Simulation summary

rev-vdW-DF2 predicts that the bond scission of adsorbed SiHF2 that gives SiHF* and F* on molybdenum (110) has a F-Si distance in the transition state (breaking bond) of 2.35 Å, a magnitude of the transition state's imaginary frequency (rigid slab) of 141 cm-1, a net Bader charge on the adsorbate in the transition state of -0.92 e and a zero-point correction to the forward barrier of -0.04 eV. PBE0-D3(BJ) gives gaseous PtBr2 (remark: spin-orbit coupling is treated only roughly) an energy of the broken-symmetry singlet relative to the triplet of 23.0 kJ/mol. HSE06 on r2SCAN geometries predicts that an O atom (bonded to 1 In, 1 Ga and 2 Zn; 3.07 Å from the defect) at an O vacancy (charge 0; the missing O was bonded to 1 In and 2 Ga; nearest metals Ga at 1.5 Å, Ga at 1.6 Å, In at 2.3 Å, Zn at 3.1 Å and Ga at 3.4 Å) in amorphous In-Ga-Zn oxide (In:Ga:Zn = 1:1:2) (remark: such values missed their lab check; a learned potential made the glass) has a quadrupole coupling C_Q of ¹⁷O of -2.21 MHz. rev-vdW-DF2 gives atomic F adsorbed on Ni-terminated δ-Ni2Si(100) (axes b < a < c) (supercell area of 1.05 nm²) (remark: the surface itself rearranges) a work function (11.5 per nm²) of 6.49 eV and a mean Bader charge per adsorbate (11.5 per nm²) of -0.83 e. rev-vdW-DF2//r2SCAN+rVV10 gives the reaction PH3 → PH2* + H* (with the H going to the surface's O, opening one of the surface's Si-O bonds) on dried amorphous SiO2, with strained, exposed Si and 1.4 free OH per nm² (1.45 nm² cell) (remark: not checked against measurements; one patch of a glass that a learned potential made; the slab has a lower form) a reaction energy (from the separated reactants to the adsorbed products) of -1.10 eV. CCSD(T)//ωB97X-D3(BJ) predicts that electron-attachment-induced NH2 loss from gas-phase InCl(NH2)2 giving InCl(NH2)⁻ (remark: not checked against measurements) has a thermochemical threshold energy at 0 K of 0.42 eV. ωB97M(2)//PBE0-D3(BJ) predicts that the gas-phase reaction AlMe2Cl + H2O → AlMeCl(OH) + CH4 (remark: not checked against measurements) has a reaction enthalpy at 298 K of -138.9 kJ/mol. r²SCAN predicts that a carbon–oxygen defect pair (C_{Ge}–O_{i}) in diamond-cubic germanium (using measured cell parameters, net charge 0) has a Bader charge of Ge (one atom 1.3 Å from the defect's centre) of 0.91 e, a Bader charge of Ge (mean over 2 atoms 2.4 Å from the defect's centre) of 0.35 e, a Bader charge of Ge (one atom 3.2 Å from the defect's centre) of 0.56 e, a Bader charge of Ge (one atom 3.3 Å from the defect's centre) of 0.35 e, a Bader charge of Ge (one atom 3.4 Å from the defect's centre, the lower in value of 2 sorts there) of -0.03 e and a Bader charge of Ge (one atom 3.4 Å from the defect's centre, the higher in value of 2 sorts there) of 0.03 e. r2SCAN+rVV10//rev-vdW-DF2 gives CCN on the mixed aluminum/rhodium-terminated RhAl (110) surface (remark: the same calculation in rev-vdW-DF2 missed its lab check) a formation energy (against CH4(g), NH3(g) and H2(g)) of 5.26 eV. HSE06 on r2SCAN geometries predicts that an In atom (neighbours O at 2.04, 2.06, 2.10 and 2.10 Å; nearest metal Zn at 3.03 Å; 4.46 Å from the defect) at an O vacancy (charge +1; the missing O was bonded to 2 In and 1 Ga; nearest metals In at 1.6 Å, Ga at 1.9 Å, Zn at 2.5 Å, In at 2.8 Å and Ga at 3.0 Å) in low-density a-InGaZnO4 (ρ = 4.75 g/cm³) (remark: not checked against measurements; a learned potential made the glass; this method's Ga and In couplings were 30 to 70% too small in two measured radicals; the isotropic part lacks core polarization; this form is never the stable one in HSE06) has an isotropic ¹¹⁵In hyperfine coupling of 83.0 MHz, a principal ¹¹⁵In hyperfine value (smallest in size) of 79.0 MHz, a principal ¹¹⁵In hyperfine value (middle in size) of 80.0 MHz and a principal ¹¹⁵In hyperfine value (largest in size) of 92.0 MHz. r²SCAN predicts that an In atom (bonded to 5 O; 3.33 Å from the defect) at an O vacancy holding one H (charge +1; as H on metal; the missing O was bonded to 4 Zn; nearest metals Zn at 1.8 Å, Zn at 1.8 Å, Zn at 2.4 Å, Zn at 2.9 Å and Zn at 3.1 Å) in amorphous In-Zn oxide (In:Zn = 1:5) (remark: not checked against measurements; a learned potential made the glass; without the cell's charged background, about 0.2 eV higher per unit of positive charge; with the core hole its sign may differ) has an initial-state In 1s binding-energy shift (relative to its element's mean in the defect-free film) of 0.00 eV and an initial-state In 1s binding-energy shift (relative to the same atom without the defect) of -0.46 eV. HSE06 on r2SCAN+rVV10 geometries gives t-Hf0.5Zr0.5O2:Sc (P42/nmc) with 6.25% Sc on the cation sublattice and 1.56% charge-compensating V_O on the O sublattice (stress-free, Hf15Zr15Sc2O63 SQS supercell, one configuration) (remark: not checked against measurements) a calculated band gap (counting any defect levels) of 5.67 eV. HSE06 on r2SCAN+rVV10 geometries predicts that a vacuum-separated Hf0.5Zr0.5O2 (100) slab containing 6 cation layers and constructed from the monoclinic structure (space group P21/c) (Hf/Zr alternating plane by plane, ε_xx = ε_yy = -1.5%, unpassivated) (remark: this method missed its lab check; the k-mesh can miss a band edge) has an ionisation energy (from the bulk band edge, mean of both faces) of 8.52 eV. HSE06 ΔSCF on r2SCAN geometries predicts that a tellurium-on-oxygen substitution (Te_{O}) in bixbyite indium oxide (No. 206) (charge 0, atom: In with 5 O at 2.05 to 2.57 Å and 1 Te at 2.52 Å, 2.5 Å from the defect) (remark: such values missed their lab check, which had only other elements) has a core-level In 3d binding-energy shift (relative to the same site in the perfect crystal) of 0.14 eV and a core-level In 3d binding-energy shift (relative to the mean over In's sites in the perfect crystal) of 0.15 eV. ωB97M-V//ωB97X-D3(BJ) gives the gas-phase dissociative ionization e⁻ + Te(OH)(OiPr) → Te(OiPr)⁺ + OH + 2 e⁻ (remark: not checked against measurements) a thermochemical threshold energy at 0 K of 10.89 eV. rev-vdW-DF2 predicts that MoOCl4 surface species on an MoSi2(112) slab (tetragonal, Si-terminated) (remark: this method missed its lab check on binding energies; the surface itself rearranges) has a harmonic free energy of adsorption at 10 Pa (200 °C) of -1.57 eV, a harmonic free energy of adsorption at 10 Pa (300 °C) of -1.31 eV and a harmonic free energy of adsorption at 10 Pa (400 °C) of -1.04 eV. RPBE predicts that Cl replacing Mo at the coincidence heterointerface of the tetragonal polymorph of MoSi2, (110) face, and the N-terminated (111) face of TiN (one solute atom per 0.71 nm², with TiN strained 0.9% and 0.6% to fit a 4:9 surface-cell match at 0.1° rotation) (remark: the same calculation in r2SCAN missed its lab check; an idealized interface, with no sites tried inside the TiN; the fracture surfaces are metastable) has a Rice-Wang change in the work of separation per solute atom (negative if embrittling) (solute on the MoSi2 fracture surface) of -5.69 eV. dielectric-dependent r2SCAN hybrid on r2SCAN geometries predicts that the perfect dislocation of pure screw character in boron arsenide (BAs) (No. 216) (b = 1/2⟨110⟩, line direction ⟨110⟩, lowest-energy core found, periodic dislocation dipole, core separation 17 Å) (remark: not checked against measurements; a split core, whose energy depends on the cell; the lowest core is split in two, so its energy depends on the cell) has a line energy (core and elastic parts) of 1.423 eV/Å. RPBE//rev-vdW-DF2 gives NH2 adsorbed on the Ir(111) surface with 1.9 preadsorbed EtCp ligands per nm² (supercell area of 1.61 nm²) (remark: the same calculation in rev-vdW-DF2 missed its lab check on clean surfaces) a formation energy (against NH3(g) and H2(g)) of 0.61 eV. PBEsol on r2SCAN geometries predicts that dissolved Au in CoSi2 (Fm-3m) (rich limits set by the pure elements or spontaneous vacancies, ignoring other compounds) (remark: the same calculation in r2SCAN missed its lab check; this route is in doubt) has an equilibrium activation energy of diffusion by Si vacancies, from its most stable site (Co-rich) of 2.37 eV and an equilibrium activation energy of diffusion by Si vacancies, from its most stable site (Si-rich) of 5.15 eV. PBEsol ΔSCF on r2SCAN+rVV10 geometries predicts that a Cl atom (bonded to Ta; Cl-Ta 2.25 Å) of intact adsorbed TaCl5 on H/Si(100)-(2×1) (1 ML, one H per dimer atom) (at a coverage of 0.85/nm²) (remark: not checked against measurements) has a core-level Cl 2p3/2 binding-energy shift (relative to Cl bonded to Ta in gaseous TaCl5, 2.27 Å from its heavy neighbour) of -1.73 eV. r²SCAN gives a near-interface Ga dangling bond with three N back-bonds at Si3N4 on both polar faces of Al0.25Ga0.75N (site in Al0.25Ga0.75N, distance to interface 1 = 0.6 Å, Al0.25Ga0.75N(0001) metal face next to Si3N4) (remark: one site in one model; a metastable level in HSE06; the defect moves or rebonds away from this site; the same calculation in HSE06 failed its lab check on Si and SiC) a transition level above valence band of Al0.25Ga0.75N (0/-1) of 1.83 eV. DD-PBE0 gives Cl on O's site in amorphous In-Ga-Zn oxide (In:Ga:Zn = 4:1:1) (at an O site originally bonded to Ga at 2.00 Å, Zn at 2.07 Å, In at 2.27 Å, In at 2.30 Å) (remark: a learned potential made the glass; not checked against measurements; one site in one model; includes a lasting rearrangement of the glass) a reaction energy of filling the O vacancy (negative if favourable) (from ½Cl2, charge +2 when empty and +1 when filled, Fermi level at the conduction band minimum) of -1.26 eV. GGA-PBEsol gives wurtzite-structure Al0.75Sc0.25N with 12.5% of its cation sites occupied by Lu (fully relaxed, one Al30Sc12Lu6N48 SQS, lowest unconstrained polarization switching pathway found for 48 f.u.) (remark: not checked against measurements) a switching barrier of 54.3 meV per formula unit. ωB97X-D3(BJ) predicts that gaseous WCl4(NH2)⁻ (triplet, anion of: amidotetrachlorotungsten) has a Hirshfeld charge on the W atom of 0.36 e, a least positive Hirshfeld charge on one Cl atom of -0.36 e, a most positive Hirshfeld charge on one Cl atom of -0.26 e, a Hirshfeld charge on the amido ligand of -0.11 e, a Hirshfeld spin population on the W atom of 1.60 and a lowest Hirshfeld spin population on one Cl atom of 0.07. scalar-relativistic PBE0 predicts that an isolated pair of neutral Fe and Sb atoms (lowest electronic state found, head-on collision, by centre-of-mass energy) (remark: not checked against measurements) has a distance of closest approach (at 1000 eV) of 0.616 Å and a distance of closest approach (at 3000 eV) of 0.4418 Å. HSE gives an O vacancy with added N near the interface of amorphous HfO2 on amorphous InGa3Zn2O8 (2.5 Å into the amorphous InGa3Zn2O8 from interface 1) (remark: one site in one model; includes a wider rearrangement of the stack; a lower structure may be missing; its depth differs with its charge; not checked against measurements) a passivation reaction energy (negative if exothermic) exchanging atoms with N2 molecules (Fermi level at mid-gap of amorphous InGa3Zn2O8) of 0.39 eV and a passivation reaction energy (negative if exothermic) from NH3, releasing 3/2 H2 (Fermi level at mid-gap of amorphous InGa3Zn2O8) of 1.50 eV. PBE0-D3(BJ)/SMD//B3LYP-D4 predicts that H3PO4-induced splitting of Ga(OH)F(H2O)-OGa(OH)2(H2O) (Ga2O3 model cluster) at its Ga–O bond under aqueous conditions (3 extra explicit H2O, [etchant] = 1 M, incoming ligand coordinates to the metal first) (remark: this method missed its lab check; includes the metal's uptake of water; the metal may hold too few waters; forms with a further bridge, which can be much lower, were left out) has a Gibbs energy of the reactant complex relative to the separated reactants (25 °C) of -17.9 kJ/mol, a Gibbs energy of the first transition state relative to the separated reactants (Ga-O forms and H transfer, 25 °C) of 3.1 kJ/mol, a Gibbs energy of the intermediate relative to the separated reactants (with the bond whole and a new group other than water on the metal, 25 °C) of -52.7 kJ/mol, a Gibbs energy of the second transition state relative to the separated reactants (Ga-O breaks, 25 °C) of -9.2 kJ/mol and a Gibbs energy of the product complex relative to the separated reactants (25 °C) of -27.6 kJ/mol. PBEsol on HSE06 geometries predicts that a phosphorus–vacancy defect pair (P_{Si}–Vac_{Si}) in zinc blende Si0.5Ge0.5 (No. 216) (an ordered alloy, charge 0, spin 1/2, about C1 symmetry, nucleus: Ge with 3 Si at 2.42 to 2.50 Å, 3.64 Å from the atom with the most spin) (remark: the ground state is unsure; the isotropic part lacks core polarization) has an isotropic ⁷³Ge hyperfine coupling a of -28.8 MHz and an axial ⁷³Ge hyperfine coupling b (A∥ = a + 2b) of -1.86 MHz. PBE0-D3(BJ) predicts that gaseous Ru(CO)4(SMe2) has a dipole moment of 4.99 D, a HOMO energy of -6.29 eV, a calculated HOMO-LUMO gap of 4.89 eV, a zero-point energy of 291.0 kJ/mol, a standard entropy at 298 K of 520 J/(mol K) and a harmonic wavenumber of the strongest infrared band of 2061 cm-1. CCSD(T)//ωB97X-D3(BJ) gives gaseous CuO (name: copper monoxide) (remark: not checked against measurements; lacks the spin-orbit correction) a vertical electron affinity of 1.70 eV. CCSD(T)//ωB97X-D3(BJ) predicts that gaseous GeBr2I2 (name: dibromodiiodogermane) has a vertical ionization energy of 9.70 eV.